Computed values

Q: What does ωB97M-V/SMD//B3LYP-D4 give for INT2 for Si–Ge bond cleavage in Si(GeH3)(OH)2-GeH3 (SiGe cluster model) by aqueous NH2O⁻ (3 further explicit waters, etchant at 1 mol/L, associative path; at this point: with the bond broken and a new group on the center)?
A: The central Si atomic charge (IAO) is 1.54 e and the partial charge on the leaving germanium from intrinsic atomic orbital analysis is -0.38 e.

Task: estimate the ωB97M-V/SMD//B3LYP-D4 result for the second intermediate in the aqueous cleavage of the Si-Si bond of Si(GeH3)(SiH3)(OH)-SiH3 (a cluster model of SiGe) by F⁻ (3 further explicit waters, etchant at 1 mol/L, associative path; at this point: with the bond broken and a new group on the center).
Answer: central Si atomic charge (IAO) 1.13 e, partial charge on the leaving silicon from intrinsic atomic orbital analysis -0.23 e and Wiberg bond order of the new Si–F bond 0.58

Q: What does ωB97M-V/SMD//B3LYP-D4 give for the third transition state in the aqueous cleavage of the Si-Ge bond of Si(GeH3)(OH)2-GeH3 (a cluster model of SiGe) by HF with acetic acid (3 further explicit waters, etchant at 1 mol/L, its parts already together, associative path; at this point: 2 H transfers)?
A: The central Si atomic charge (IAO) is 1.61 e and the partial charge on the leaving germanium from intrinsic atomic orbital analysis is -0.21 e.

Q: What does ωB97M-V/SMD//B3LYP-D4 give for the second intermediate in the aqueous cleavage of the Si-Ge bond of Si(GeH3)(OH)2-GeH3 (a cluster model of SiGe) by water (3 further explicit waters, in pure water, associative path; at this point: with the bond broken and a new group on the center)?
A: The central Si atomic charge (IAO) is 1.55 e and the partial charge on the leaving germanium from intrinsic atomic orbital analysis is -0.32 e.

Task: estimate the ωB97M-V/SMD//B3LYP-D4 result for the intermediate in the aqueous cleavage of the Si-Ge bond of Si(GeH3)(OH)2-GeH3 (a cluster model of SiGe) by acid hydrolysis with H3O⁺ (3 further explicit waters, etchant at 1 mol/L, direct path with no adduct; at this point: with the bond broken and a new group on the center).
Answer: central Si atomic charge (IAO) 1.57 e and partial charge on the leaving germanium from intrinsic atomic orbital analysis -0.32 e

Q: What does ωB97M-V/SMD//B3LYP-D4 give for the second intermediate in the aqueous cleavage of the Si-H bond of Si(SiH3)(SnH3)(OH)-H (a cluster model of SiGeSn) by OH⁻ (3 further explicit waters, etchant at 1 mol/L, associative path; at this point: with the bond broken and a new group on the center)?
A: The central Si atomic charge (IAO) is 1.03 e and the partial charge on the leaving hydrogen from intrinsic atomic orbital analysis is -0.50 e.

Task: estimate the ωB97M-V/SMD//B3LYP-D4 result for the second intermediate in the aqueous cleavage of the Si-Si bond of Si(OSiH3)(SiH3)(OH)-SiH3 (a cluster model of silicon with oxygen) by HF2⁻ (3 further explicit waters, etchant at 1 mol/L, associative path; at this point: with the bond broken and a new group on the center).
Answer: central Si atomic charge (IAO) 1.58 e, partial charge on the leaving silicon from intrinsic atomic orbital analysis -0.21 e and Wiberg bond order of the new Si–F bond 0.60

Q: What does ωB97M-V/SMD//B3LYP-D4 give for the third transition state in the aqueous cleavage of the Si-Si bond of SiH(OH)-Si on an edge of a ten-atom cage cut from silicon and capped with H, as on a (100) face (a cluster model of silicon) by HF2⁻ (3 further explicit waters, etchant at 1 mol/L, associative path; at this point: H transfer)?
A: The central Si atomic charge (IAO) is 1.29 e and the partial charge on the leaving silicon from intrinsic atomic orbital analysis is -0.21 e.

Q: What does ωB97M-V/SMD//B3LYP-D4 give for the intermediate in the aqueous cleavage of the Si-Si bond of Si(SiH3)(CH3)(OH)-SiH3 (a cluster model of silicon with carbon) by water (3 further explicit waters, in pure water, direct path with no adduct; at this point: with the bond broken and a new group on the center)?
A: The central Si atomic charge (IAO) is 1.38 e and the partial charge on the leaving silicon from intrinsic atomic orbital analysis is -0.22 e.

Task: estimate the ωB97M-V/SMD//B3LYP-D4 result for the second transition state in the aqueous cleavage of the Si-Si bond of Si(SiH3)2(OH)-SiH3 (a cluster model of silicon) by NH3 (3 further explicit waters, etchant at 1 mol/L, direct path with no adduct; at this point: H transfer).
Answer: central Si atomic charge (IAO) 0.96 e and partial charge on the leaving silicon from intrinsic atomic orbital analysis -0.03 e

Task: estimate the ωB97M-V/SMD//B3LYP-D4 result for the second intermediate in the aqueous cleavage of the Si-Si bond of SiH(OH)-Si on an edge of a ten-atom cage cut from silicon and capped with H, as on a (100) face (a cluster model of silicon) by OH⁻ (3 further explicit waters, etchant at 1 mol/L, associative path; at this point: with the bond broken and a new group on the center).
Answer: central Si atomic charge (IAO) 1.25 e and partial charge on the leaving silicon from intrinsic atomic orbital analysis -0.42 e

Q: What does ωB97M-V/SMD//B3LYP-D4 give for the third transition state in the aqueous cleavage of the Si-Si bond of SiH2(OH)-Si(SiH3)3 (a cluster model of silicon) by HF2⁻ (3 further explicit waters, etchant at 1 mol/L, associative path; at this point: H transfer)?
A: The central Si atomic charge (IAO) is 1.43 e and the partial charge on the leaving silicon from intrinsic atomic orbital analysis is -0.35 e.

Q: What does ωB97M-V/SMD//B3LYP-D4 give for the third transition state in the aqueous cleavage of the Si-Si bond of SiH3-SiH3 (a cluster model of silicon) by OH⁻ with N(CH3)4⁺ (3 further explicit waters, etchant at 1 mol/L, its parts already together, associative path; at this point: H transfer)?
A: The central Si atomic charge (IAO) is 1.00 e and the partial charge on the leaving silicon from intrinsic atomic orbital analysis is -0.10 e.

Task: estimate the ωB97M-V/SMD//B3LYP-D4 result for the second transition state in the aqueous cleavage of the Si-Si bond of SiH2(OH)-Si(SiH3)(GeH3)2 (a cluster model of SiGe) by OH⁻ (3 further explicit waters, etchant at 1 mol/L, direct path with no adduct; at this point: H transfer).
Answer: central Si atomic charge (IAO) 1.35 e and partial charge on the leaving silicon from intrinsic atomic orbital analysis -0.22 e

Q: What does ωB97M-V/SMD//B3LYP-D4 give for the second transition state in the aqueous cleavage of the Si-Si bond of SiH2(OH)-SiH3 (a cluster model of silicon) by water (3 further explicit waters, in pure water, direct path with no adduct; at this point: 2 H transfers)?
A: The central Si atomic charge (IAO) is 1.37 e and the partial charge on the leaving silicon from intrinsic atomic orbital analysis is -0.12 e.

Task: estimate the ωB97M-V/SMD//B3LYP-D4 result for the second intermediate in the aqueous cleavage of the Si-Ge bond of Si(GeH3)(OH)2-GeH3 (a cluster model of SiGe) by HO2⁻ (keeping its O-O bond) (3 further explicit waters, etchant at 1 mol/L, associative path; at this point: with the bond broken and a new group on the center).
Answer: central Si atomic charge (IAO) 1.55 e and partial charge on the leaving germanium from intrinsic atomic orbital analysis -0.35 e

Task: estimate the ωB97M-V/SMD//B3LYP-D4 result for the second transition state in the aqueous cleavage of the Si-Si bond of Si(SiH3)(CH3)(OH)-SiH3 (a cluster model of silicon with carbon) by water (3 further explicit waters, in pure water, direct path with no adduct; at this point: 2 H transfers).
Answer: central Si atomic charge (IAO) 1.41 e and partial charge on the leaving silicon from intrinsic atomic orbital analysis -0.08 e

Q: What does ωB97M-V/SMD//B3LYP-D4 give for the second intermediate in the aqueous cleavage of the Si-Si bond of Si(OSiH3)2(SiH3)-SiH3 (a cluster model of silicon under its native oxide) by HF2⁻ (3 further explicit waters, etchant at 1 mol/L, associative path; at this point: with the bond broken and a new group on the center)?
A: The central Si atomic charge (IAO) is 1.57 e, the partial charge on the leaving silicon from intrinsic atomic orbital analysis is -0.27 e and the Wiberg bond order of the new Si–F bond is 0.61.

Q: What does ωB97M-V/SMD//B3LYP-D4 give for the third transition state in the aqueous cleavage of the Si-Si bond of SiH2(SiH3)-SiH3 (a cluster model of silicon) by water (helped by ethylenediamine) (3 further explicit waters, etchant at 1 mol/L, associative path; at this point: H transfer)?
A: The central Si atomic charge (IAO) is 0.86 e and the partial charge on the leaving silicon from intrinsic atomic orbital analysis is -0.32 e.

Q: What does ωB97M-V/SMD//B3LYP-D4 give for the third transition state in the aqueous cleavage of the Si-Si bond of SiF-Si at a corner of a ten-atom cage cut from silicon and capped with H, as on a (111) face (a cluster model of silicon) by OH⁻ (3 further explicit waters, etchant at 1 mol/L, associative path; at this point: H transfer)?
A: The central Si atomic charge (IAO) is 1.14 e and the partial charge on the leaving silicon from intrinsic atomic orbital analysis is -0.14 e.

Task: estimate the ωB97M-V/SMD//B3LYP-D4 result for the second transition state in the aqueous cleavage of the Si-Si bond of Si(SiH3)(OH)2-SiH3 (a cluster model of silicon) by water (3 further explicit waters, in pure water, direct path with no adduct; at this point: H transfer).
Answer: central Si atomic charge (IAO) 1.54 e and partial charge on the leaving silicon from intrinsic atomic orbital analysis -0.07 e

Q: What does ωB97M-V/SMD//B3LYP-D4 give for the second intermediate in the aqueous cleavage of the Si-Si bond of Si(OH)3-SiH3 (a cluster model of silicon) by F⁻ with NH4⁺ (3 further explicit waters, etchant at 1 mol/L, its parts already together, associative path; at this point: with the bond broken and a new group on the center)?
A: The central Si atomic charge (IAO) is 1.98 e, the partial charge on the leaving silicon from intrinsic atomic orbital analysis is -0.24 e and the Wiberg bond order of the new Si–F bond is 0.62.

Task: estimate the ωB97M-V/SMD//B3LYP-D4 result for the fourth transition state in the aqueous cleavage of the Si-Sn bond of SiH2(OH)-SnH3 (a cluster model of SiGeSn) by HF2⁻ (3 further explicit waters, etchant at 1 mol/L, direct path with no adduct; at this point: 2 H transfers).
Answer: central Si atomic charge (IAO) 1.46 e and partial charge on the leaving tin from intrinsic atomic orbital analysis 0.13 e

Task: estimate the ωB97M-V/SMD//B3LYP-D4 result for the second transition state in the aqueous cleavage of the Si-Si bond of SiH-Si under the dimer of a nine-atom cage cut from Si(100) and capped with H (a cluster model of silicon) by F⁻ (3 further explicit waters, etchant at 1 mol/L, direct path with no adduct; at this point: H transfer).
Answer: central Si atomic charge (IAO) 0.74 e and partial charge on the leaving silicon from intrinsic atomic orbital analysis 0.01 e